| formula | system | functional | remark | core-level Mo 3d5/2 binding energy (from the Fermi level, calibrated to one measured line) [eV] | core-level Mo 3d5/2 binding-energy shift (relative to the substrate's own line) [eV] | initial-state part of the Mo 3d5/2 shift (relative to the substrate's own line) [eV] | final-state (screening) part of the Mo 3d5/2 shift (relative to the substrate's own line) [eV] |
|---|---|---|---|---|---|---|---|
| bare (110)-oriented molybdenum surface | surface Mo atom (bonded to 10 Mo, and to S of the adsorbate; level with the adsorbate-free surface's top heavy atom; one of 2 alike) beside reacted SO2 (split into 2 × O (on Mo) and S (on Mo)), surface coverage 0.89 nm⁻² | r2SCAN ΔSCF on r2SCAN+rVV10 geometries | other products may be lower | 227.83 | -0.07 | 0.02 | -0.09 |